Computed values

Task: estimate the OFR2 result for Pd2WNb (Pmmm).
Answer: density of states within about 0.2 eV of the Fermi energy 0.690 states/eV per atom

Q: What does LDA give for Ta2WSiC4 (P3m1) (+1.6% biaxial strain in the (0001) plane)?
A: The density of states within about 0.2 eV of the Fermi energy is 0.512 states/eV per atom, the energy difference ΔE with respect to the unstrained lattice is 6.060 meV per atom and the mean in-plane stress σ∥ (positive = tensile) is 4.603 GPa.